Calculated properties

According to r2SCAN+rVV10, the band of the O-H stretch of OH bonded to Hf (the 2nd highest in wavenumber of 3 such; one mode per cell) at the reacting site before the step Hf-O-H* + Ti(OMe)4 → Hf-O-Ti(OMe)3* + MeOH (earlier: HfCl4 binds at O-H and loses Cl as HCl, then H2O replaces the grafted group's Cl with OH, releasing HCl (three times)) on α-cristobalite SiO2(101) surface with 4.9 single silanol groups per nm² (in-plane cell area of 1.6 nm²) (remark: not checked against measurements) has an IR intensity per cell with the field normal to the surface of 0.5 km/mol.